Simulation summary

With r2SCAN+rVV10 with HSE06 band edges, we obtain for a film of cubic HoTl(100) on tetragonal PdSe(001) (remark: this method failed a lab check: a barrier's change between two metals on one substrate; 4f levels left out) an n-type SBH of 0.09 eV and a p-type SBH of 0.82 eV. Calculations on a film of fcc Cu(100) on orthorhombic RuAs$_{2}$(101) with r2SCAN+rVV10 yield a shortest nearest-neighbour distance across the interface of 2.32 angstrom and an interface dipole (ID) of -0.10 eV. Calculations on an orthorhombic MgGeN$_{2}$(100)/orthorhombic ScAlN$_{2}$(010) [wurtzite (10-10)] junction with r2SCAN+rVV10 with HSE06 band edges yield a VBM of MgGeN$_{2}$ relative to ScAlN$_{2}$ of 0.11 eV and a CBM of MgGeN$_{2}$ relative to ScAlN$_{2}$ of 0.07 eV. Calculations on a film of monoclinic Ta$_{2}$Te$_{3}$(20$\bar{1}$) on cubic YMg(100) with r2SCAN+rVV10 yield an ideal work of separation of 1.60 J/m², a shortest nearest-neighbour distance across the interface of 2.85 angstrom and a contact potential difference of 1.84 eV.